DFT results

- Ag3CuS2 (I41/a), hole transport: r²SCAN with spin–orbit coupling (remark: The undoped crystal's own electrons and holes change the coefficient by 10 μV/K or more up to 10¹⁸ per cm³ at 900 K, and the second set's often at heavier doping and lower temperature too. Those values hang on the gap, and on giving electrons and holes the same relaxation time. r2SCAN usually makes a gap too narrow. HSE06 gives these bands a gap of 1.94 eV) (PF/τ)_max (300 K) 28 ×10¹⁰ W/(m K² s), (PF/τ)_max (600 K) 37 ×10¹⁰ W/(m K² s), (PF/τ)_max (900 K) 43 ×10¹⁰ W/(m K² s)